According to r²SCAN, Th4Pt4CdBi (P4/m) has a calculated band-gap energy of 0.00 eV. According to r²SCAN, Cd2Sb2O7 (cadmium pyroantimonate) (Imma, orthorhombic) has a calculated band-gap energy of 1.46 eV.